compound  space group  theory  ΔE(VB1–VB2) [eV]
Na2Ti6O13  C2/m  r2SCAN  0.00
Zn4P6ON12  I-43m  r2SCAN  0.00